Q: What does r2SCAN-D4//ωB97X-D3(BJ) give for the vapor-phase conversion of SiH$_3$N(CH$_3$)$_2$ and CH$_3$ into SiH$_2$N(CH$_3$)$_2$ and CH$_4$ by an abstraction mechanism (remark: the same calculation in ωB97M-V missed its lab check on activation energies)?
A: The enthalpy barrier at 298 K with respect to the free reactants on the doublet potential energy surface is 17.4 kJ mol⁻¹.

Task: estimate the one-shot HSE06 on r2SCAN+rVV10 orbitals and geometries result for a free-standing (111) film of 8 cation layers cut from polar orthorhombic (Pca21) Hf0.5Zr0.5O2 (polar axis c, Hf and Zr in alternate planes, with 4 H2O taken up on each face per 45 Å² cell) (remark: not checked against measurements; some molecules are loosely bound and turn easily; sensitive to the arrangement of H; the k-mesh can miss a band edge).
Answer: IE (positive polar face) 4.08 eV, VBM depth below the vacuum level of the negative polar face 8.41 eV, E$_{ea}$ (positively polarised face) 0.83 eV, electron affinity of the negative polar surface 5.16 eV and computed band gap (counting any surface states) 3.25 eV

Q: What does HSE06 hybrid DFT give for an iridium substitutional on indium (Ir$_{In}$) in InP (Δμ$_i$ = 0 for all elements, relative to the elemental phases) (remark: a hybrid suits this metal reservoir poorly; not checked against measurements)?
A: The defect formation energy at mid-gap is 1.93 eV, the most stable charge state with the Fermi level at midgap is 1 e, the ΔE$_f$(q = +2) with the Fermi energy at the VBM is 0.96 eV, the ΔE$_f$(q = +1) with the Fermi energy at the VBM is 1.22 eV, the ΔE$_f$(q = 0) with the Fermi energy at the VBM is 1.94 eV and the ΔE$_f$(q = -1) with the Fermi energy at the VBM is 3.02 eV.

Task: estimate the LAK on r2SCAN geometries result for a Zn atom (bonded to 4 O; 2.34 Å from the defect) at interstitial H (charge -1; as a hydroxyl; nearest metals Zn at 2.3 Å, In at 2.6 Å, In at 2.7 Å, In at 2.8 Å and Ga at 2.9 Å) in amorphous InGaZnO4 of low density (4.75 g/cm³) (remark: such values missed their lab check; a learned potential made the glass; metals trap two of the electrons, and in HSE06 such forms are almost never as stable as charge +1; includes a lasting rearrangement of the glass).
Answer: QCC C_Q for Zn-67 23.9 MHz

Task: estimate the rev-vdW-DF2 result for CH2N adsorbed on Si-terminated NiSi2(111).
Answer: smallest bond length between N of the adsorbate and Si of the surface 1.75 Å, d$_{max}$(C-H) within the adsorbate 1.11 Å and r(C–N) within the adsorbate 1.27 Å

Task: estimate the ωB97M-V//ωB97X-D3(BJ) result for the unimolecular gas-phase decomposition of W(C$_2$H$_4$)(CO)$_5$ to W(CO)$_5$ + C$_2$H$_4$ (remark: not checked against measurements).
Answer: bond strength (BDE, 0 K) 1.48 eV

Q: What does r2SCAN meta-GGA give for the boron–oxygen complex (B$_{Ga}$–O$_{As}$) in GaAs (charge state -1) (remark: such values missed their lab check; one k-point can split like atoms by about 0.3 eV)?
A: The initial-state As 3d core-level binding-energy shift relative to the perfect crystal, averaged over 2 atoms 4.7 Å from the defect center is -0.36 eV.

Task: estimate the r2SCAN+rVV10+SOC result for substitutional P on the S site in freestanding GaS monolayer (remark: such values missed their lab check).
Answer: (+1/0) defect level above the top of the valence band -0.11 eV, (+1/0) defect level below the bottom of the conduction band 2.91 eV, (+1/0) charge transition level relative to the vacuum level -6.60 eV, (0/-1) defect level above the top of the valence band 1.12 eV, (0/-1) defect level below the bottom of the conduction band 1.69 eV and (0/-1) charge transition level relative to the vacuum level -5.37 eV

Task: estimate the r2SCAN meta-GGA result for tantalum atom replacing aluminum at the Σ3 [1-10](112) symmetric tilt grain boundary in RuAl of CsCl type (solute swapped for an Al atom 1.4 Å from the plane of the boundary, one per 0.87 nm² of boundary area) (remark: not checked against measurements; the host has moments that may be an artifact).
Answer: E$_{seg}$ relative to a substitutional site in bulk RuAl (negative if bound) 0.32 eV

Task: estimate the ωB97M-V//ωB97X-D3(BJ) result for the gas-phase dissociative electron attachment e⁻ + ZrF4(PMe3) → ZrF3(PMe3)⁻ + F (remark: not checked against measurements; a ground state's spin is unsure).
Answer: 0 K thermochemical threshold energy 6.41 eV

Q: What does rev-vdW-DF2 give for CH$_3$N(C)CH$_2$* dissociation to CH$_3$N(C)CH* + H* at the (0001) surface of cobalt (remark: not checked against measurements)?
A: The Δ$_r$E for separately adsorbed species is -0.02 eV.

Task: estimate the ωB97M-V/SMD//B3LYP-D4 result for the third transition state in the aqueous cleavage of the Si-N bond of SiF3-NHSiH3 (a cluster model of silicon nitride) by HF with HCl (3 further explicit waters, etchant at 1 mol/L, its parts already together, associative path; at this point: Si-O forms and H transfer).
Answer: Wiberg bond index of the Si–N bond to the leaving group 0.48, partial charge on the central Si from IAO population analysis 2.05 e, IAO-derived partial atomic charge on the N being displaced -0.95 e and Wiberg bond index of the forming Si–O bond 0.04

Q: What does r2SCAN+rVV10 give for ZrCl$_4$(ads) on clean Ir(111) (non-dissociative adsorption, θ = 0.98 nm⁻²) (remark: this method missed its lab check)?
A: The E$_{slab}$+ads − E$_{slab}$ − E$_{ads}$,free is -2.41 eV.

Q: What does r2SCAN meta-GGA give for a regular In-O bond near the interface of amorphous Al2O3 on amorphous In3GaZn2O8 (1.7 Å into the amorphous In3GaZn2O8 from interface 1, total charge 0, reaction: among the atoms of In-O + HF, a step that breaks In-O, Zn-O, O-Al and O-H and forms Ga-F, In-O, In-O and O-H) (remark: one path at one site in one model; a more direct path may be much lower; not checked against measurements)?
A: The barrier for the forward reaction is 0.73 eV and the barrier height for the reverse reaction is 1.64 eV.

Q: What does r2SCAN+rVV10 give for one H2O molecule in amorphous organosilicate dielectric (SiCOH) with a CH$_2$ bridge fraction of 0.25 (model composition Si$_{32}$C$_{16}$O$_{48}$H$_{32}$) (at the transition state in one cell's bottleneck window, ringed by 9 silicon, 1 carbon and 8 oxygen atoms, centered 2.16 Å from the nearest atom of the unperturbed matrix, closest approach 1.68 Å between hydrogen and oxygen) (remark: the glass is a bond-switching model)?
A: The guest harm. vib. freq. (7th highest, glass fixed) is 340 cm^-1 and the guest harm. vib. freq. (8th highest, glass fixed) is 260 cm^-1.

Q: What does ωB97M-V//ωB97X-D3(BJ) give for the gas-phase dissociation InH2(NEtMe)⁺ → InH2⁺ + NEtMe (remark: not checked against measurements)?
A: The D(0 K) is 2.04 eV.

Task: estimate the ωB97M-V//ωB97X-D3(BJ) result for the gas-phase dissociation SeO3⁻ → SeO2 + O⁻ (remark: not checked against measurements).
Answer: D(0 K) 3.83 eV

Q: What does r2SCAN meta-GGA give for (Li, Ta)-codoped w-AlN with Li on 16.7% and Ta on 16.7% of cation sites (0 GPa, Al$_{32}$Li$_8$Ta$_8$N$_{48}$ quasirandom supercell, single configuration) (remark: the same calculation in r2SCAN+rVV10 missed its lab check)?
A: The high-frequency relative permittivity ε$_∞$ perpendicular to c is 5.21 and the ε∞ (E ∥ c) is 5.66.

Q: What does ωB97M-V//ωB97X-D3(BJ) give for the gas-phase dissociation IrHCl⁻ → IrH⁻ + Cl (remark: not checked against measurements; unsure, as CCSD(T) disagrees)?
A: The D(0 K) is 4.99 eV.

Q: What does ωB97M-V/C-PCM//B3LYP-D4 give for the aqueous cleavage of the Si-O bond of Si(OPO(OH)2)(OSiH3)2-OSiH3 (a cluster model of SiO2) by F⁻ (3 further explicit waters, etchant at 1 mol/L, associative path) (remark: this method missed its lab check)?
A: The Gibbs energy change ΔG for forming the prereaction complex from the separated reactants at 25 °C is -23.6 kJ mol⁻¹, the ΔG‡(TS1) vs. separated reactants (Si–F formation + H transfer, 25 °C) is -10.4 kJ mol⁻¹, the Gibbs free energy of the intermediate (adduct) relative to the separated reactants at 25 °C is -30.1 kJ mol⁻¹, the Gibbs free energy of TS2 (Si–O bond cleavage with H transfer) relative to the separated reactants at 25 °C is -11.6 kJ mol⁻¹ and the Gibbs energy ΔG of the post-reactive complex relative to the reactants at infinite separation (25 °C) is -16.4 kJ mol⁻¹.

Task: estimate the HSE06 on r2SCAN geometries result for an O atom (bonded to 4 In; 2.64 Å from the defect) at interstitial H (charge -1; as H on metal; nearest metals Zn at 1.7 Å, In at 2.3 Å, In at 2.4 Å, In at 2.5 Å and In at 3.0 Å) in amorphous In-Ga-Zn oxide (In:Ga:Zn = 4:1:1) (remark: such values missed their lab check; a learned potential made the glass; usually not the lowest form at this charge; includes a lasting rearrangement of the glass).
Answer: ¹⁷O C_Q -1.89 MHz

Task: estimate the rev-vdW-DF2 result for CH$_3$NHCCH$_2$ adsorbed on the Co/Si termination of CoSi(100).
Answer: smallest bond length between C of the adsorbate and Co of the surface 2.08 Å, smallest bond length between C of the adsorbate and Si of the surface 1.91 Å, carbon–carbon bond length in the adsorbate 1.42 Å and d$_{max}$(C-N) within the adsorbate 1.45 Å

Task: estimate the rev-vdW-DF2//r2SCAN+rVV10 result for the ligand transfer F* + BCl3 → Cl* + BFCl2, which hands Cl to a top Si atom (originally bonded to 3 O and 1 F) on amorphous SiO2 with 4.1 F per nm² (1.45 nm² cell) (remark: not checked against measurements; one patch of a glass that a learned potential made).
Answer: energy of adsorption before the reaction step (negative if bound) -0.38 eV, energy of the separated products relative to the separated reactants -0.03 eV, E(adsorbed products) − E(separated reactants) -0.18 eV and E$_{des}$(product) 0.15 eV

Q: What does ωB97M-V//ωB97X-D3(BJ) give for the reactant complex of the gas-phase reaction Hf(N(CH3)2)3Cp + SiH3OH → Hf(N(CH3)2)2(OSiH3)Cp + HN(CH3)2 (singlet; second reactant: a molecular model of a lone silanol, in its smallest model; surface modeled: silica) (remark: not checked against measurements)?
A: The relative enthalpy ΔH at 298 K (isolated reactants taken as zero) is -59.4 kJ mol⁻¹.

Task: estimate the optB88-vdW//rev-vdW-DF2 result for *CH$_2$OH → *CHOH + *H on the Ni/Si-terminated NiSi(111) facet (remark: the same calculation in rev-vdW-DF2 missed its lab check; the barrier may be too low, as DFT didn't follow the whole path).
Answer: activation energy from the adsorbed reactant 1.29 eV

Q: What does DFT-LDA give for (Zn, La) co-substituted perovskite SrTiO$_3$ (1 Zn on Ti sites and 2 La on Sr sites per 4 formula units) (stress-free P1 cell, most stable ordering found, pseudocubic frame with a ≤ b ≤ c) (remark: not checked against measurements; omits the quantum motion that keeps real SrTiO3 non-polar; includes local shifts around the defects)?
A: The avg. Ti polar shift ∥ a is 0.006 Å, the average polar displacement of Ti along b is 0.051 Å and the mean polar off-centring of titanium along the c axis is 0.028 Å.

Q: What does DFT-LDA give for ZrO$_2$ (Pca2₁) doped with Te at 3.12% of the cation sublattice (no applied stress, Zr$_{31}$TeO$_{64}$ quasirandom supercell (one configuration), homogeneous reversal via polar-spacer layer interchange) (remark: not checked against measurements)?
A: The energy of the polarization-reversed state with respect to the starting state, for a fixed dopant arrangement is 0.0 meV per formula unit and the spontaneous polarization P$_s$ (half the switched charge along c) is 54.4 μC/cm2.

Task: estimate the r2SCAN-D4/SMD//B3LYP-D4 result for the aqueous cleavage of the Mo-O bond of MoO2(OH)-OMoO2OH (a cluster model of MoO3) by acetic acid (3 further explicit waters, etchant at 1 mol/L, a path on which the metal first binds the new group) (remark: this method missed its lab check; rough, as its top isn't a saddle; B3LYP-D4 and ωB97M-V disagree, so the saddle may be misplaced; the metal has fewer neighbors than in many solids, so may react far more easily than its film; the metal may hold too few waters; ωB97M-V's barriers on metals are below measured ones; forms with a further bridge, which can be much lower, were left out).
Answer: Gibbs free energy of activation ΔG‡ at 25 °C for the greatest climb from the reactants or any previously reached minimum 45.7 kJ mol⁻¹ and common logarithm of the transition-state theory (TST) rate per bond per second in 1 molar etchant at 25 °C 4.8

Task: estimate the transition-state theory on HSE06-D3(BJ)//r2SCAN+rVV10 result for the reaction N-H* + Ru(C6H6)(chd) → N-Ru(C6H6)(chd·H)* (Ru(C6H6)(chd) = (benzene)(1,3-cyclohexadiene)ruthenium) at a full inhibitor layer of acetic acid (bound by AcOH + NH2* → C2H3O2* + NH3; 4.3 per nm²) on amorphous Si$_3$N$_4$ film surface with NH$_2$ and NH site densities of 4.3 and 4.3 nm⁻², respectively (supercell area 1.16 nm², p$_{gas}$ = 10 Pa) (remark: not checked against measurements; a spectator ligand has slipped on or left its metal; its edge-sharing tetrahedra may be unusually reactive; one patch of a glass that a learned potential made; the product can fall back, so it assumes a further step that takes 1 s; the slab has a lower form; with estimated vibrations).
Answer: log10 of the net rate per site in s⁻¹ at 150 °C, ignoring competing reactions -27.3, log10 of the net rate per site in s⁻¹ at 250 °C, ignoring competing reactions -25.0 and log10 of the net rate per site in s⁻¹ at 350 °C, ignoring competing reactions -23.4

Q: What does DFT (PBEsol) give for Cl at the coincidence interface of Rh(111) with bcc Ta(110) (one solute atom per 0.75 nm², matched at 6:5 surface cells, rotated by 19.5°, Ta strained by -0.4% and -2.4%) (remark: the same calculation in r2SCAN missed its lab check; an idealized interface, with no sites tried inside the Ta; the conductor would break within itself first)?
A: The change in ideal work of separation per segregant atom, Rice-Wang thermodynamic model, segregant on the Rh fracture surface (negative if embrittling) is -3.99 eV.

Q: What does r2SCAN meta-GGA give for GaN (P6$_3$mc, hexagonal) (WZ, (11-20)[0001] shear loading, other σ$_{ij}$ = 0)?
A: The change in volume when sheared to 1.4% strain is 0.0 %, the change in volume when sheared to 3.5% strain is 0.0 %, the change in volume when sheared to 7% strain is -0.1 %, the change in volume when sheared to 10.5% strain is -0.2 %, the change in volume when sheared to 14% strain is -0.4 % and the change in volume when sheared to 17.5% strain is -0.6 %.

Q: What does DFT-LDA give for a 4-layer WS$_2$ slab with the stacking sequence AbA-BaB-AbA-BaB (site letters run upward through the stack, cations lowercase and anions uppercase) (remark: not checked against measurements)?
A: The lattice constant set equal to that of the freestanding monolayer is 3.131 Å, the change in electrostatic potential from the bottom vacuum to the top vacuum is 0.0 mV and the 2D sheet polarization normal to the plane (positive toward the top) is 0.000 pC/m.